Simulation summary

optB88-vdW//rev-vdW-DF2 predicts that Ni(Me-amd) adsorbed on Si-terminated NiSi2(111) precovered with 15.6 Ni per nm² (1.15 nm² cell, Me-amd: N,N'-dimethylacetamidinate) (remark: the same calculation in rev-vdW-DF2 missed its lab check on clean surfaces) has a formation energy (against Ni(s), CH4(g), NH3(g) and H2(g)) of 3.32 eV and a change in adsorption energy from the clean surface (positive if weaker) of 1.08 eV. rev-vdW-DF2//r2SCAN+rVV10 predicts that the reaction H2O(g) → O(surface) + H2(g) on Si0.5Ge0.5(100) with the buckled-dimer p(2×2) reconstruction, originally bare, with an adsorbed O density of 13.1 atoms nm⁻² (simulation cell with a 1.23 nm² cross-section parallel to the surface) (remark: r2SCAN+rVV10 missed its lab check on metals; a rebuilt layer, which a real surface needn't reach; one random arrangement of the alloy) has a mean reaction energy (from zero up to this coverage) of -1.58 eV. PBEsol on HSE06 geometries gives substitutional Sc on the Si site complexed with substitutional vanadium on the Si site in 4H-SiC (4H polytype, charge +1, spin 1/2, on the quasi-cubic site of Si and the quasi-cubic site of Si, about C1 symmetry, nucleus: C with 4 Si at 1.90 to 1.95 Å and 1 Sc at 2.94 Å, 3.17 Å from the atom with the most spin) an isotropic ¹³C hyperfine coupling a of 3.17 MHz, an axial ¹³C hyperfine coupling b (A∥ = a + 2b) of 3.45 MHz and a net spin on the atom (in its Voronoi cell) of 0.031 electrons. r²SCAN predicts that an O vacancy in amorphous In-Sb oxide (In:Sb = 5:1) (remark: a learned potential made the glass; probably too shallow; leaves out levels buried in the valence band; some of its traps are shallow in r2SCAN, and may ionise in a larger cell) has a standard deviation over sites of the filled Kohn-Sham defect level (charge 0) of 0.29 eV. PBEsol on HSE06 geometries gives a Hf–O defect pair (Hf_Al–O_N) in wurtzite AlN (charge -1, spin 1/2, about Cs symmetry, nucleus: N with 4 Al at 1.88 to 1.92 Å, 3.53 Å from the atom with the most spin, mean of 2 alike) an isotropic ¹⁴N hyperfine coupling a of 13.6 MHz, an axial ¹⁴N hyperfine coupling b (A∥ = a + 2b) of 0.96 MHz, a quadrupole coupling eQVzz/h of ¹⁴N of 0.21 MHz and a net spin on the atom (in its Voronoi cell) of 0.033 electrons. PBE0-D3(BJ)//ωB97X-D3(BJ) gives the gas-phase dissociative ionization e⁻ + Sn(NMe2) → Sn + NMe2⁺ (rearranged) + 2 e⁻ (remark: not checked against measurements; an atom's spin-orbit lowering may be too small) a thermochemical threshold energy at 0 K of 8.34 eV. r2SCAN+rVV10//rev-vdW-DF2 predicts that HI* → H* + I* bond scission on Si-terminated NbSi2 (10-12) pre-covered with 5.2 I nm⁻² (1.53 nm² of surface per periodic cell) (remark: not checked against measurements) has a reaction energy (each species adsorbed separately) of -1.20 eV. r2SCAN+rVV10 gives a neutral N atom on Si's site in clean Si(001)-2×1, calculated in a cell of four dimers (cell cross-section 1.18 nm² parallel to the surface) a mean length of the N atom's bonds to the host (in the ninth atomic layer) of 1.84 Å. r²SCAN predicts that MgZnO2 (Pmc2₁) with W replacing 3.12% of the Mg atoms, a dopant density of 6.6×10²⁰ cm⁻³ (ordered alloy host, neutral periodic dopants, undoped r2SCAN lattice kept, Wyckoff site symmetry m, no SOC) (remark: not checked against measurements; another form is close in energy, and other methods may prefer it) has a shift of the valence band edge on doping (aligned at the host's cores) of -0.017 eV, a spectral weight kept by the valence band edge of 93 %, a share of the valence band edge on W of 0.1 %, a spin splitting of the valence band edge (minority minus majority) of 0.005 eV, a shift of the conduction band edge on doping (aligned at the host's cores) of 0.113 eV and a spectral weight kept by the conduction band edge of 53 %. PW6B95-D3(BJ)//ωB97X-D3(BJ) predicts that the entrance-channel complex of the gas-phase InF3 + CH3SH → In(CH3S)F2 + HF protolysis (spin multiplicity 1) (remark: not checked against measurements) has an enthalpy at 298 K relative to the separated reactants of -102.4 kJ/mol. ωB97M-V/SMD//B3LYP-D4 predicts that the intermediate in the aqueous cleavage of the Si-C bond of SiF3-C≡CH (a cluster model of a low-k film, as made or after a plasma) by acid hydrolysis with H3O⁺ (3 further explicit waters, etchant at 1 mol/L, associative path; at this point: adduct) has a Si-C Wiberg bond order (bond to the leaving group) of 0.73, an intrinsic atomic orbital charge on the central Si of 1.93 e, an intrinsic atomic orbital charge on the leaving C of -0.49 e and a Si-O Wiberg bond order (new bond) of 0.66. PBEsol predicts that the band of the skeletal bend at N bonded to two C and Hf (mixed with the skeletal bend at Hf bonded to N and four O; one mode per cell) at the reacting site after the step O-H* + (O)2Hf(NEtMe)2* → (O)3Hf(NEtMe)* + HNEtMe (earlier: Hf(NEtMe)4 binds at O-H and loses NEtMe as HNEtMe, then the grafted group loses NEtMe as HNEtMe to another O-H) on amorphous SiO2 surface model (OH coverage = 4.1 nm⁻²) (cell covering 1.5 square nanometres) (remark: not checked against measurements; one small patch, and a learned potential made the glass; the product may have lower forms) has an infrared intensity (per cell, field normal to the surface) of 0.9 km/mol. PBEsol predicts that Mg_4 cluster supported on a MoTe2 monolayer (lowest-energy structure found, unreacted with the surface) (remark: the same calculation in r2SCAN+rVV10 missed its lab check) has a binding energy per atom against isolated adatoms (positive if bound) of 0.40 eV, an energy per atom relative to the bulk metal of 0.93 eV, a binding energy per atom against free atoms (positive if bound) of 0.78 eV and an energy to split into adsorbed clusters of 2 and 2 atoms of 0.83 eV. r²SCAN gives Al substituting for Ti at the Σ3 (112)[1-10] symmetric tilt grain boundary in rock-salt TiN (replacing the least crowded titanium atom, one solute atom for every 0.88 nm²) (remark: not checked against measurements) a segregation energy from a substitutional site in bulk TiN (negative if bound) of 0.99 eV. optB88-vdW//rev-vdW-DF2 gives the loss of one H atom from adsorbed HCOOH to the Ir(100) surface, leaving HCOO* and H* (remark: not checked against measurements) a reaction energy (each species adsorbed separately) of -0.80 eV. r²SCAN predicts that a Zn atom (bonded to 4 O; 3.50 Å from the defect) at an O vacancy with one H 2.6 Å away (charge -1; as H on metal; the missing O was bonded to 2 In and 1 Zn; the metals nearest to the vacant site are In at 1.5 Å, In at 1.9 Å, Zn at 3.3 Å, Zn at 3.4 Å and Zn at 3.5 Å) in a-InGaZnO4 (low density, 5.53 g/cc) (remark: not checked against measurements; a learned potential made the glass; the structure isn't a minimum in HSE06; metals trap two of the electrons, and in HSE06 such forms are almost never as stable as charge +1; without the cell's charged background, about 0.2 eV higher per unit of positive charge; with the core hole its sign may differ) has an initial-state Zn 1s binding-energy shift (relative to its element's mean in the defect-free film) of 0.19 eV and an initial-state Zn 1s binding-energy shift (relative to the same atom without the defect) of 0.52 eV.